DFT results

| Crystal | Symmetry | Case | Theory | Computed band-gap energy [eV] |
|---|---|---|---|---|
| tetragonal LuNbO₈Si₂ | I4̄m2, #119 | +2.4% biaxial strain in the (100) plane | HSE06@PBE | 4.78 |